First-principles data

rev-vdW-DF2//r²SCAN+rVV10 gives acetylacetone (enol) adsorbed on dried amorphous SiO2, with strained, exposed Si and 1.4 free OH per nm² (coverage 0.69 per nm², reacted: split into C5H7O2 (on Si) and H (on O), 1 O-H bond opened) (remark: the same calculation in r2SCAN+rVV10 missed its lab check; one small patch, and a learned potential made the glass; the surface is metastable, as it has a lower form; other products may be lower) an energy of reactive adsorption from the gas phase, negative for exothermic adsorption of -2.26 eV.

optB88-vdW//rev-vdW-DF2 predicts that the reaction Co(CH3N(CH2)CH2CH2N(CH3)CH3)Cl2* → CoCl2* + CH3N(CH2)CH2CH2N(CH3)CH3* on Si-terminated CoSi2(111) (remark: the same calculation in rev-vdW-DF2 missed its lab check; the saddle has no imaginary mode on a rigid slab; the saddle is mainly another motion than the bond's breaking) has an activation energy (Ea) relative to the adsorbed reactant state of 0.23 eV.

RPBE//rev-vdW-DF2 gives H2 adsorbed on Ir(111) precovered with 9.7 O per nm² (1.03 nm² cell) (remark: the same calculation in rev-vdW-DF2 missed its lab check on clean surfaces; the search may have missed a lower arrangement of the layer) an adsorption energy (negative values indicate binding) of 0.02 eV and a coverage-induced change in adsorption energy from the clean surface (positive if weaker) of -0.01 eV.

transition-state theory on optB88-vdW//r²SCAN+rVV10 (no better than guessing on published processes) predicts that the initial uptake of tetraisopropoxohafnium after the inhibitor aniline (100 Pa; a layer with a one-molecule gap in each cell wherever it stays) on bare W(110) versus amorphous SiO2 with 4.1 OH per nm² (precursor at 10 Pa) (remark: r2SCAN+rVV10 missed its lab check on sticking probabilities; first steps on ideal surfaces, not a film's selectivity; one patch of a glass that a learned potential made; the slab has a lower form; this approach missed its lab check on selectivity; uptake on W(110) may be too high) has a decadic logarithm of the uptake rate ratio r(W(110))/r(SiO2) at 150 °C of 0.0, a decadic logarithm of the uptake rate ratio r(W(110))/r(SiO2) at 250 °C of 0.0 and a decadic logarithm of the uptake rate ratio r(W(110))/r(SiO2) at 350 °C of 0.0.

ωB97M-V//ωB97X-D3(BJ) predicts that the gas-phase dissociative ionization e⁻ + SiF3(NEt2) → SiF2(NEt2)⁺ + F + 2 e⁻ (remark: not checked against measurements) has a thermodynamic threshold (T = 0 K) of 13.85 eV.

ωB97M-V/SMD//B3LYP-D4 with no outer waters predicts that the [VOF3(OH)(H2O)]⁻ anion in water (singlet state, distorted octahedral geometry) has a HOMO level of -11.104 eV, a LUMO eigenvalue (state may have diffuse character) of -0.552 eV, a continuum-model energy of solvation of -279.5 kJ/mol and a dipole moment about the center of mass of 6.41 D.

ωB97M-V//ωB97X-D3(BJ) predicts that gaseous HfCp(OMe)⁻ (anion of: (cyclopentadienyl)(methoxo)hafnium) has a multiplicity of the electronic ground state of 2.

DFT-PBEsol gives the band of the rock of NH2 bonded to Hf and Si (one mode per cell) at the reacting site after the step N-H* + HfCl4 → N-HfCl3* + HCl on NH2/H-terminated Si(100)-(2×1) (one of each per dimer, all NH2 on the same side of the dimer row) (in-plane cell area of 1.2 nm²) (remark: not checked against measurements; the product may have lower forms) an IIR per cell (E ⊥ surface) of 0.2 km/mol.

r²SCAN+rVV10 gives initially clean Ge(100)-p(2×2) with buckled dimers after adsorption of 3.1 Cl atoms per nm² (surface area of 1.28 nm² per cell) (remark: this method missed its lab check on level shifts) a vacuum level offset between the modified and unmodified surfaces (modified minus unmodified), referenced to the bulk-like region of the slab of 0.88 eV.

RPBE//r²SCAN+rVV10 gives the reaction Pd* + 2 Cl* + NH3(g) → Pd vacancy + PdCl2(NH3)(g) at a top Pd atom (originally bonded to 4 Cl) on alpha-PdCl2(110) (surface area of 1.55 nm² per cell) (remark: not checked against measurements) an overall energy of reaction per atom etched of 1.07 eV.

r²SCAN + spin-orbit coupling + Boltzmann transport with a constant mean free path predicts that ZrNiSi in Pnma (r2SCAN structure, axes b < a < c) (remark: not checked against measurements) has an orbital MR (B ⊥ I, Bλ = 100 T nm, three-axis average) of 4.5 %, an orbital MR (B ⊥ I, Bλ = 1000 T nm, three-axis average) of 120 %, a longitudinal orbital MR ratio [ρ(B) − ρ(0)]/ρ(0) at Bℓ = 100 T nm, three-axis mean of 0.91 % and a longitudinal orbital MR ratio [ρ(B) − ρ(0)]/ρ(0) at Bℓ = 1000 T nm, three-axis mean of 11 %.

DFT-r2SCAN gives interstitial H near the interface of amorphous HfO2 on amorphous InGaZn4O7 (1.1 Å into the amorphous InGaZn4O7 from interface 1, bonded to 1 O at charge +1, bonded to 1 Hf + 1 Zn at charge -1) (remark: one site in one model; shallow levels aren't counted) an equilibrium charge state over the entire bandgap of amorphous InGaZn4O7 of 1 e.

r²SCAN on rescaled PBEsol geometries gives cleavage through a sheet of Ru on Co sites in the (0001) plane of Co in P63/mmc (4.78 Ru per nm² or 1 per 4 primitive cells of the plane, neutral cell, cut between atomic planes 1.98 Å apart) (remark: the same calculation in PBEsol missed its lab check) an E_seg per Ru atom (bulk → relaxed cleavage surface, negative values weaken cohesion) of -0.09 eV and a relative change in relaxed W_sep vs. the pure crystal of -1.6 %.

HISS predicts that substitutional F at the O site in a-InGaZnO with In:Ga:Zn = 4:1:1 (site-averaged, Fermi level at the conduction band minimum (n-type limit), ½F2 and ½O2 references) (remark: a learned potential made the glass; not checked against measurements; some sites trap no further electrons) has an energy of formation for charge state +1 of -0.99 eV.

DD-r²SCAN gives C on O's site in β-Ga2O3 in C2/m (on the O site with 4 Ga neighbours at a mean 2.01 Å, net spin 1 μB at charge -1 and 0 μB at charge -2, in a metastable form at charge -1) (remark: such barriers missed their lab check, and real ones can be far lower) a classical electron trapping barrier from configuration-coordinate potential energy curves, defect charge -1 before capture of 0.01 eV and an Eb (Marcus), electron capture, q = -1 of 0.01 eV.

DFT-r2SCAN gives Ag on Hf's site in monoclinic HfO2 in P21/c (net spin 0 μB at charge -1 and 1 μB at charge -2) (remark: such values missed their lab check) a relaxation energy in charge state -1, from the equilibrium geometry of charge state -2 of 0.97 eV, a Huang–Rhys S of the final charge state -1 after a vertical transition at the geometry of charge state -2 of 30, an effective vibrational energy ħΩ of the charge -1 state along the -1/-2 configuration coordinate of 26 meV, a relaxation energy in charge state -2, from the equilibrium geometry of charge state -1 of 1.08 eV, a Huang–Rhys S of the final charge state -2 after a vertical transition at the geometry of charge state -1 of 36 and an effective vibrational energy ħΩ of the charge -2 state along the -1/-2 configuration coordinate of 24 meV.

LAK on r²SCAN geometries gives an In atom (bonded to 5 O; to 6 O without the defect; 2.63 Å from the defect) at an O vacancy (charge 0; the missing O was bonded to 3 In and 2 Zn; nearest metals In at 1.5 Å, Zn at 2.2 Å, Zn at 2.3 Å, In at 2.6 Å and In at 2.6 Å) in a-In-Zn-O (cation ratio In:Zn = 1:5) (remark: such values missed their lab check, which had only other elements; a learned potential made the glass; the sign means little, as η is near 1) a QCC C_Q for In-115 of -133 MHz.

r²SCAN+rVV10 predicts that the band of the symmetric N-H stretch of weakly hydrogen-bonded NH2 bonded to Al and Hf (one mode per cell) at the reacting site after the step N-H* + Hf(NMe2)4 → N-Hf(NMe2)3* + HNMe2 on NH2/H-terminated AlN(10-10) (one NH2 on each surface Al, one H on each surface N) (in-plane cell area of 0.9 nm²) (remark: noisy force constants; the product may have lower forms) has a harmonic frequency of 3371 cm⁻¹ and a vibrational wavenumber in the harmonic approximation with hydrogen exchanged for deuterium of 2439 cm⁻¹.

transition-state theory on rev-vdW-DF2//r²SCAN+rVV10 predicts that the reaction O-H* + MoO2Cl2 → O-MoO2Cl* + HCl at a full inhibitor layer of trimethoxy(propyl)silane (bound by Si(nPr)(OMe)3 + H* → SiC5H13O2* + CH4O; 2.3 per nm²) on hydroxylated m-ZrO2(-111) with 4.5 bridging OH/nm² (1.33 nm² periodic slab, gas held at 10 Pa) (remark: not checked against measurements; no saddle was found; the products lie above the transition state; with estimated vibrations) has a log10 of the reactive uptake coefficient at 400 °C of -12.0.

DFT-r2SCAN gives an O atom (bonded to 3 Ga; 2.84 Å from the defect) at an O vacancy holding two H (charge 0; as two H on metals; the missing O was bonded to 2 Ga and 2 Zn; nearest metals Zn at 1.8 Å, Ga at 2.0 Å, Ga at 2.1 Å, Zn at 2.3 Å and Ga at 3.3 Å) in a-Ga-Zn-O (cation ratio Ga:Zn = 5:1) (remark: not checked against measurements; a learned potential made the glass; with the core hole its sign may differ) an O 1s binding energy shift in the initial-state approximation, relative to the O mean in the pristine film of -0.18 eV and an initial-state ΔBE(O 1s) vs. the same atom without the defect of 0.03 eV.

r²SCAN+rVV10 predicts that Cl-covered Mo(110) at a coverage of 1.2 Cl atoms/nm², starting from the clean surface (surface area of 0.84 nm² per cell) (remark: from a provisional projection) has a pre-modification mean ICOHP of the Mo-Mo back bonds that survive, at surface Mo that becomes bonded to 1 added Cl of -2.27 eV and a back-bond strength as mean ICOHP after modification, intact Mo–Mo bonds of surface Mo bonded to 1 added Cl of -2.12 eV.

DFT-HSE06 predicts that HfSb in P213 (after r2SCAN structural relaxation) has a resistivity–mean free path product, constant-λ approximation of 18.1 ×10⁻¹⁶ Ω m².

DFT-r2SCAN gives a Zn atom (bonded to 4 O at 1.88 to 2.10 Å) in amorphous InGaZnO4 (cooled at 3 K/ps) (defect-free, quenched sample 4) (remark: such values missed their lab check; a learned potential made the glass) an electric quadrupole interaction constant C_Q(⁶⁷Zn) of 34.7 MHz and an electric field gradient asymmetry parameter of 0.56.

LAK on r²SCAN geometries predicts that an O atom (bonded to 2 Ga and 2 Zn at 1.87 to 2.27 Å) in amorphous multicomponent oxide with In, Ga and Zn cations in a mole ratio of 5:1:3 (defect-free, melt-quenched sample 2) (remark: such values missed their lab check; a learned potential made the glass) has a ¹⁷O quadrupolar coupling constant C_Q of 3.09 MHz.

HSE06-D3(BJ)//r²SCAN+rVV10 gives the reaction F* + aniline → NHPh* + HF on a-Si3N4 with 4.3 F/nm² and 4.3 NH/nm² (A = 1.16 nm² per cell) (remark: r2SCAN+rVV10 missed its lab check on barriers; its edge-sharing tetrahedra may be unusually reactive; one patch of a glass that a learned potential made; the slab has a lower form) a ΔE‡ (from the adsorbed state) of 1.64 eV and a transition-state energy referenced to the reactants at infinite separation of 0.63 eV.

DD-RSH-CAM gives the point defect F_Se in ordered GeSe0.75S0.25 in P-1 (ordered-alloy cell, site 2i, Ge coordination number 3, mean interatomic distance to these Ge atoms 2.57 Å) (remark: this method missed its lab check) a trap level Et − Ev (+1/−1) of 0.93 eV and a trap depth Ec − Et (+1/−1) of 0.49 eV.

rev-vdW-DF2 predicts that H(ads) on Rh(111) predosed with H to 10.2 atoms per nm² (in-plane cell area 1.57 nm²) has a Bader net charge Q_ads of -0.14 e, a change in work function due to adsorption of 0.00 eV and a wavenumber of the stiffest harmonic adsorbate mode of 1142 cm⁻¹.

DFT-r2SCAN predicts that wolfram (W) in Im-3m (under (110)[001] shear, all other stress components relaxed) has a G (small strain) of 158 GPa.

a collision-limit estimate on PBE0-D3(BJ) gives the gas-phase reaction VCl3(hmds) → VCl3 + hmds (hmds: bis(trimethylsilyl)amido) (remark: not checked against measurements) a log10 of the upper limit to the high-pressure-limit rate constant (s⁻¹) at 200 °C of -12.6, a log10 of the upper limit to the high-pressure-limit rate constant (s⁻¹) at 300 °C of -6.7 and a log10 of the upper limit to the high-pressure-limit rate constant (s⁻¹) at 400 °C of -2.6.

DFT-r2SCAN gives a Ga atom (bonded to 6 O; 3.47 Å from the defect) at interstitial H (charge -1; as H on metal; nearest metals In at 1.9 Å, Ga at 2.4 Å, In at 2.6 Å, Ga at 2.9 Å and In at 3.0 Å) in a-In-Ga-O (cation ratio In:Ga = 2:1) (remark: not checked against measurements; a learned potential made the glass; usually not the lowest form at this charge; without the cell's charged background, about 0.2 eV higher per unit of positive charge; with the core hole its sign may differ) a Ga 1s binding energy shift in the initial-state approximation, relative to the Ga mean in the pristine film of -0.16 eV and an initial-state ΔBE(Ga 1s) vs. the same atom without the defect of -0.04 eV.

HISS gives one absorbed water molecule (undissociated or split into a hydroxyl pair) in an amorphous oxide with cation ratio In:Ga:Zn = 4:2:3 (mean over sites beside voids, Fermi level at the conduction band minimum, against water vapour) (remark: a learned potential made the glass; not checked against measurements, and a related check on crystals missed; without dispersion) a formation energy (charge 0, as two hydroxyls) of -0.98 eV and a formation energy (charge 0, as a whole molecule) of -0.39 eV.

RPBE//rev-vdW-DF2 predicts that the reaction SiH2Br2* → SiHBr2* + H* on Si-terminated hexagonal MoSi2(10-11) (remark: the saddle is mainly another motion than the bond's breaking; further bonds break past the saddle; the reactant is unbound in this method, so this means little) has an activation energy (Ea) relative to the adsorbed reactant state of 0.35 eV.